compound	symmetry	system	theory	remark	result	measured
Sc3As2Se	P-3m1	-	HSE	-	electronic density of states near the Fermi level (within about 0.2 eV) 0.229 states/eV per atom	-
intermetallic NiCo6In	P4/mmm	-	LDA	-	formation energy from the elements 0.12 eV per atom	-
As3N5	C2/c	-	PET-MAD-S 1.6 (machine-learned potential)	-	lowest zone-center optical phonon frequency (negative if imaginary) -190.0 cm^-1	-
Sn4MoS8Se2	P3m1	-	HSE	doubtful: it includes the strain energy of another functional's geometry	formation energy from the elements -0.36 eV per atom	-
KSbF6	Fm-3m	under uniaxial strain of +1% in the [001] direction	PET-MAD-S 1.6+D3(BJ) (machine-learned potential)	-	cell volume per atom 22.8 A^3/atom	-
intermetallic Hf4Pd	I4/mmm	-	MACE-MPA-0 (machine-learned potential)	-	lowest zone-center optical phonon frequency (negative if imaginary) 59.71 cm^-1	-
Y3FeAl5	P-62m	-	HISS	not the ground state	net spin moment 0.32 μB/atom	-
Pd8Mn	I4/mmm	spins alternating (101) planes	OFR2	-	net spin moment 0.00 μB/atom	-
SiSe2	P-3m1	+2.25% isotropic strain within the (0001) plane	M06-SX	-	computed band gap 1.39 eV	unstrained SiSe2 (phase not stated): band gap 2.4 eV
ZnTe	R3m	-	LDA	-	orientationally averaged effective hole mass (harmonic average) 0.218 m₀	ZnTe (phase not stated): hole mass 0.6 m_e (weighted average)
Ag5HF4	R-3m	-	PET-MAD-S 1.6 (machine-learned potential)	without LO-TO splitting	highest Γ-point phonon frequency 473 cm^-1	-
LiNbO3-type TiMgO3	-	+2% isotropic strain within the (0001) plane	r2SCAN+rVV10	doubtful	effective mass of electrons 1.96 m₀	-
intermetallic PdAu	Fd-3m	-	GGA-PBEsol	-	formation energy from the elements -0.06 eV per atom	-
intermetallic PdPt3Sn8	Pm-3m	-	AM05	-	reflectance at 589 nm 60.24 %; k (589 nm) 3.751; k (193 nm) 2.214	-
MnPbNa2P2O8	P-3m1	-	GGA-PBEsol	doubtful	effective mass of electrons 1.12 m₀	-
Ga2As2Se3Te3	P2/m	-	r²SCAN	-	minimum first-shell distance around Te 2.706 Å; maximum first-shell bond length around tellurium 2.907 Å	-
CdCa2BaSi2O8	P-3m1	-	r²SCAN	-	effective mass of electrons 0.43 m₀	-
intermetallic Zr6PtAl2	P-62m	-	TASK	-	electronic density of states near the Fermi level (within about 0.2 eV) 0.886 states/eV per atom	-
intermetallic TaNbNi3	P4mm	-	GGA-PBEsol	-	cell volume per atom 13.3 A^3/atom	-
Ga2In2SSe3	Pm	-2.4% isotropic strain within the (001) plane	r2SCAN+D3(BJ)	-	cell volume per atom 25.3 A^3/atom	-
Cd2Ag4SiGeS8	Pm	under biaxial strain of +2% in the (001) plane, other dimensions fixed	SevenNet-0 (machine-learned potential)	-	strain energy 6.039 meV per atom; ⟨σ∥⟩ (tension positive) 1.995 GPa	-
Ca2ZrTiN4	P4mm	-	HSE	-	cell volume per atom 14.6 A^3/atom	-
Mn5B2	C2/c	+3% uniaxial strain along [010], other dimensions held	HSE12s	doubtful: the result may owe much to the strain of another method's geometry	net spin moment 2.39 μB/atom	-
molybdenum nickel arsenide (MoNi9As2)	P4/mmm	-	GGA-PBEsol	-	cell volume per atom 11.3 A^3/atom	-